FePtNi<sub>6</sub> (P4/mmm, tetragonal); LAK; net magnetization 1.01 μB/atom
Ga<sub>3</sub>AlP<sub>4</sub> (Amm2, orthorhombic); GW (G0W0@PBEsol); calculated direct gap E<sub>g</sub>,dir 2.126 eV
TaSiC<sub>2</sub> (Pm, monoclinic); r²SCAN; a 5.666 Å; b-axis length 3.209 Å; lattice parameter c 13.49 Å; ρ 7.893 g/cm^3; mean nearest-neighbor separation 1.942 Å; β angle of the conventional unit cell 90.88 degrees
CuBO<sub>2</sub> (P2<sub>1</sub>/c, monoclinic); GGA-PBEsol; electron band mass 1.23 m₀